Simulation summary

Formula & Case & Functional & Remark & Result \\
\hline
slab model of the orthorhombic Pbcn HfO$_2$ (011) surface (free-standing, 8 cation layers) & indexed on a 4.9 × 5.7 × 5.2 Å cell, with 3 H2O taken up on each face per 38 Å² cell & r2SCAN+rVV10 & not checked against measurements & mean bond length of OH bound to 2 cations (at the surface) 2.14 Å; mean Bader charge of OH bound to 2 cations (at the surface) -0.69 e; mean bond length of H2O bound to 1 cation (at the surface) 2.28 Å; mean Bader charge of H2O bound to 1 cation (at the surface) 0.01 e \\
polar o-phase (Pca21) ZrO$_2$ (101) film with 8 layers of metal ions and vacuum on both sides & polar axis c, with 1 × (O replaced by NH) on each face per 37 Å² cell & r2SCAN+rVV10 & not checked against measurements; it may have no barrier to the lower form; only metastable & mean bond length of OH bound to 2 cations (at the polarization's negative face) 2.25 Å; mean Bader charge of OH bound to 2 cations (at the polarization's negative face) -0.72 e \\